First-principles data

Calculations on AgCuMgSiSe4 in I-4 with HSE yield an energy at which optical absorption first reaches 10 per micrometre of 3.238 eV, an optical reflectance for 589 nm light of 19.69 %, a refractive index at 589 nm of 2.593, an extinction coefficient k at 589 nm of 0.074, a refractive index at 193 nm of 2.404 and an extinction coefficient k at 193 nm of 1.449. Calculations on ScIn6GaN8 in P3m1 with GGA-PBEsol yield an energy at which optical absorption first reaches 10 per micrometre of 2.155 eV, an optical reflectance for 589 nm light of 22.64 %, a refractive index at 589 nm of 2.729, an extinction coefficient k at 589 nm of 0.454, a refractive index at 193 nm of 1.989 and an extinction coefficient k at 193 nm of 1.294. Calculations on HgTe (mercury telluride) in P3_221, #154 (uniaxial [0001] strain of -3.6%) with GGA-PBEsol yield an energy at which optical absorption first reaches 10 per micrometre of 1.456 eV, an optical reflectance for 589 nm light of 57.01 %, a refractive index at 589 nm of 4.351, an extinction coefficient k at 589 nm of 3.442, a refractive index at 193 nm of 1.171 and an extinction coefficient k at 193 nm of 1.776. Experimentally, unstrained HgTe (F-43m) has a refractive index of 3.7. Calculations on CuAu-ordered copper indium sulfide in P-4m2, #115 (-1.6% isotropic strain within the (001) plane) with HSE yield an energy at which optical absorption first reaches 10 per micrometre of 2.985 eV, an optical reflectance for 589 nm light of 19.87 %, a refractive index at 589 nm of 2.598, an extinction coefficient k at 589 nm of 0.154, a refractive index at 193 nm of 2.437 and an extinction coefficient k at 193 nm of 1.337. Experiment gives unstrained CuInS2 (chalcopyrite, I-42d) a refractive index of 2.6. Calculations on La2PbI2 in R-3m, #166 (+1% (001) biaxial strain, out-of-plane dimension fixed) with GW (G₀W₀@r2SCAN) yield an energy at which optical absorption first reaches 10 per micrometre of 1.042 eV, an optical reflectance for 589 nm light of 26.39 %, a refractive index at 589 nm of 2.491, an extinction coefficient k at 589 nm of 1.161, a refractive index at 193 nm of 1.644 and an extinction coefficient k at 193 nm of 1.653. Calculations on K2MgCl2I2 in I4/mmm with MN12-SX yield an energy at which optical absorption first reaches 10 per micrometre of 6.015 eV, an optical reflectance for 589 nm light of 8.054 %, a refractive index at 589 nm of 1.792, an extinction coefficient k at 589 nm of 0.000, a refractive index at 193 nm of 2.444 and an extinction coefficient k at 193 nm of 0.234. Calculations on B5AlN4As2 in R3, #146 with r²SCAN yield an energy at which optical absorption first reaches 10 per micrometre of 3.384 eV, an optical reflectance for 589 nm light of 22.80 %, a refractive index at 589 nm of 2.828, an extinction coefficient k at 589 nm of 0.000, a refractive index at 193 nm of 2.701 and an extinction coefficient k at 193 nm of 1.385. Calculations on ordered Ga0.5Al0.5Se in P-6m2, #187 (-3% (0001) biaxial strain, out-of-plane dimension fixed) with DD-r2SCANH yield an energy at which optical absorption first reaches 10 per micrometre of 3.919 eV, an optical reflectance for 589 nm light of 20.64 %, a refractive index at 589 nm of 2.665, an extinction coefficient k at 589 nm of 0.000, a refractive index at 193 nm of 2.696 and an extinction coefficient k at 193 nm of 2.164. With rev-vdW-DF2, we obtain for CdI3 in C2, #5 (+2.4% isotropic strain within the (100) plane) an energy at which optical absorption first reaches 10 per micrometre of 2.249 eV, an optical reflectance for 589 nm light of 26.59 %, a refractive index at 589 nm of 3.123, an extinction coefficient k at 589 nm of 0.139, a refractive index at 193 nm of 2.123 and an extinction coefficient k at 193 nm of 1.191. With HSE06+D3(BJ), we obtain for Bi4Ge3O12 in I4/mmm (+1.5% uniaxial strain along [110]) an energy at which optical absorption first reaches 10 per micrometre of 4.815 eV, an optical reflectance for 589 nm light of 16.62 %, a refractive index at 589 nm of 2.376, an extinction coefficient k at 589 nm of 0.000, a refractive index at 193 nm of 2.981 and an extinction coefficient k at 193 nm of 1.711. As measured, Bi4Ge3O12 (I-43d) has a refractive index of 2.15 (undoped). With r²SCAN, we obtain for ordered YSc0.5Al0.5N2 in I-4m2, #119 an energy at which optical absorption first reaches 10 per micrometre of 1.923 eV, an optical reflectance for 589 nm light of 27.03 %, a refractive index at 589 nm of 3.058, an extinction coefficient k at 589 nm of 0.542, a refractive index at 193 nm of 2.367 and an extinction coefficient k at 193 nm of 1.381. With GW (G₀W₀@PBE), we obtain for chalcostibite copper antimony disulfide an energy at which optical absorption first reaches 10 per micrometre of 1.928 eV, an optical reflectance for 589 nm light of 43.78 %, a refractive index at 589 nm of 4.703, an extinction coefficient k at 589 nm of 0.969, a refractive index at 193 nm of 1.894 and an extinction coefficient k at 193 nm of 2.117. With PBE0, we obtain for Ag2HgSiS4 in Pmn2_1, #31 (-1.5% isotropic strain within the (001) plane) an energy at which optical absorption first reaches 10 per micrometre of 3.628 eV, an optical reflectance for 589 nm light of 18.19 %, a refractive index at 589 nm of 2.487, an extinction coefficient k at 589 nm of 0.000, a refractive index at 193 nm of 2.648 and an extinction coefficient k at 193 nm of 1.298. Calculations on RuO4 (ruthenium tetroxide) in C2/c, #15 (uniaxial [100] strain of -0.75%) with HSE06+D3(BJ) yield an energy at which optical absorption first reaches 10 per micrometre of 3.667 eV, an optical reflectance for 589 nm light of 18.32 %, a refractive index at 589 nm of 2.497, an extinction coefficient k at 589 nm of 0.000, a refractive index at 193 nm of 2.781 and an extinction coefficient k at 193 nm of 1.357. With HSE, we obtain for rhombohedral silver bismuth selenide in R-3m, #166 (at 3 GPa) an energy at which optical absorption first reaches 10 per micrometre of 1.921 eV, an optical reflectance for 589 nm light of 48.27 %, a refractive index at 589 nm of 5.388, an extinction coefficient k at 589 nm of 0.926, a refractive index at 193 nm of 0.994 and an extinction coefficient k at 193 nm of 1.617. With MVS, we obtain for CsClF6 in R-3, #148 an energy at which optical absorption first reaches 10 per micrometre of 3.963 eV, an optical reflectance for 589 nm light of 7.884 %, a refractive index at 589 nm of 1.781, an extinction coefficient k at 589 nm of 0.000, a refractive index at 193 nm of 1.424 and an extinction coefficient k at 193 nm of 0.018. Calculations on BeHg3SeTe3 in Amm2 (at 1 GPa) with TASK yield an energy at which optical absorption first reaches 10 per micrometre of 2.036 eV, an optical reflectance for 589 nm light of 31.61 %, a refractive index at 589 nm of 3.475, an extinction coefficient k at 589 nm of 0.548, a refractive index at 193 nm of 2.132 and an extinction coefficient k at 193 nm of 1.592. Calculations on Kr (krypton) in Fm-3m, #225 with HSE06+D3 yield an energy at which optical absorption first reaches 10 per micrometre of 9.216 eV, an optical reflectance for 589 nm light of 2.283 %, a refractive index at 589 nm of 1.356, an extinction coefficient k at 589 nm of 0.000, a refractive index at 193 nm of 1.434 and an extinction coefficient k at 193 nm of 0.000. Experiment gives Kr (solid, Fm-3m) a refractive index of 1.346 (at 546.1 nm, solid at the triple point). With GGA-PBEsol, we obtain for tetragonal tungsten trioxide in P4/ncc, #130 (uniaxial [001] strain of -0.75%) an energy at which optical absorption first reaches 10 per micrometre of 1.915 eV, a refractive index at 589 nm of 3.188, a refractive index at 193 nm of 1.139 and an extinction coefficient k at 193 nm of 0.981. Experiment gives unstrained WO3 (P21/c) a refractive index of 2.5 (single crystal, 298 K, mean of principal indices, modified Chaulnes method). With r²SCAN, we obtain for In2Ge2O5 in P-3m1, #164 an energy at which optical absorption first reaches 10 per micrometre of 1.816 eV, an optical reflectance for 589 nm light of 25.84 %, a refractive index at 589 nm of 2.921, an extinction coefficient k at 589 nm of 0.616, a refractive index at 193 nm of 1.399 and an extinction coefficient k at 193 nm of 1.579. Calculations on tetragonal YNbO4 in I41/a (+2% biaxial strain in the (001) plane) with LC-ωPBE yield an energy at which optical absorption first reaches 10 per micrometre of 11.24 eV, an optical reflectance for 589 nm light of 7.761 %, a refractive index at 589 nm of 1.772, an extinction coefficient k at 589 nm of 0.000, a refractive index at 193 nm of 1.877 and an extinction coefficient k at 193 nm of 0.000. With B3PW91, we obtain for PbBPO5 in P3121 (+2.4% biaxial strain in the (10-10) plane, other dimensions held) an energy at which optical absorption first reaches 10 per micrometre of 6.587 eV, an optical reflectance for 589 nm light of 7.886 %, a refractive index at 589 nm of 1.781, an extinction coefficient k at 589 nm of 0.000, a refractive index at 193 nm of 2.287 and an extinction coefficient k at 193 nm of 0.102. Calculations on γ-germanium telluride in Pnma, #62 (at 2 GPa) with rev-vdW-DF2 yield an energy at which optical absorption first reaches 10 per micrometre of 0.524 eV, an optical reflectance for 589 nm light of 81.02 %, an extinction coefficient k at 589 nm of 6.630, a refractive index at 193 nm of 1.772 and an extinction coefficient k at 193 nm of 2.142. Experiment gives GeTe (R3m) at ambient pressure a refractive index of 6 (polycrystal, 298 K, zero-frequency limit, electronic part only). Calculations on ordered Mg0.5Zn0.5S0.25Se0.75 in P-42_1m, #113 with HSE yield an energy at which optical absorption first reaches 10 per micrometre of 4.337 eV, an optical reflectance for 589 nm light of 15.27 %, a refractive index at 589 nm of 2.283, an extinction coefficient k at 589 nm of 0.000, a refractive index at 193 nm of 2.987 and an extinction coefficient k at 193 nm of 1.524. Calculations on Tl6WO12 in R-3 (+6.75% shear strain between [11-20] and [0001]) with GGA-PBEsol yield an energy at which optical absorption first reaches 10 per micrometre of 2.007 eV, an optical reflectance for 589 nm light of 29.41 %, a refractive index at 589 nm of 3.252, an extinction coefficient k at 589 nm of 0.591, a refractive index at 193 nm of 1.792 and an extinction coefficient k at 193 nm of 0.833. With HSE, we obtain for CaNbVO6 in Cm (+1.5% shear strain between [010] and [100]) an energy at which optical absorption first reaches 10 per micrometre of 4.194 eV, an optical reflectance for 589 nm light of 13.73 %, a refractive index at 589 nm of 2.177, an extinction coefficient k at 589 nm of 0.000, a refractive index at 193 nm of 2.622 and an extinction coefficient k at 193 nm of 0.780. Calculations on K3Ag3SbAs in R3m, #160 (at 6 GPa) with SOGGA11 yield an energy at which optical absorption first reaches 10 per micrometre of 1.648 eV, an optical reflectance for 589 nm light of 46.06 %, a refractive index at 589 nm of 4.441, an extinction coefficient k at 589 nm of 1.824, a refractive index at 193 nm of 1.151 and an extinction coefficient k at 193 nm of 1.117. Calculations on Ga6As3P2Sb in Cm (+3% uniaxial strain along [001]) with r2SCAN+D3(BJ) yield an energy at which optical absorption first reaches 10 per micrometre of 1.540 eV, an optical reflectance for 589 nm light of 40.78 %, a refractive index at 193 nm of 1.184 and an extinction coefficient k at 193 nm of 2.535. Calculations on RhBiSe in P2_13, #198 (at 3 GPa) with HSE yield an energy at which optical absorption first reaches 10 per micrometre of 1.462 eV, an optical reflectance for 589 nm light of 50.06 %, a refractive index at 589 nm of 4.696, an extinction coefficient k at 589 nm of 2.274, a refractive index at 193 nm of 1.270 and an extinction coefficient k at 193 nm of 2.161. Calculations on Al3BNP3 in Cm (-1% biaxial strain in the (010) plane) with GGA-PBEsol yield an energy at which optical absorption first reaches 10 per micrometre of 2.367 eV, an optical reflectance for 589 nm light of 32.54 %, a refractive index at 589 nm of 3.621, an extinction coefficient k at 589 nm of 0.343, a refractive index at 193 nm of 1.798 and an extinction coefficient k at 193 nm of 2.723. Calculations on antiperovskite Sr3GeO in Pnma, #62 (at 2 GPa) with r²SCAN (remark: doubtful: the k-mesh, or the interpolation on it, may be too coarse) yield an energy at which optical absorption first reaches 10 per micrometre of 0.991 eV, an optical reflectance for 589 nm light of 36.92 %, a refractive index at 589 nm of 3.710 and an extinction coefficient k at 589 nm of 1.157. Calculations on Ag4SiCS6 in Pm, #6 with HSE yield an energy at which optical absorption first reaches 10 per micrometre of 2.914 eV, an optical reflectance for 589 nm light of 23.09 %, a refractive index at 589 nm of 2.849, an extinction coefficient k at 589 nm of 0.065, a refractive index at 193 nm of 2.062 and an extinction coefficient k at 193 nm of 1.583.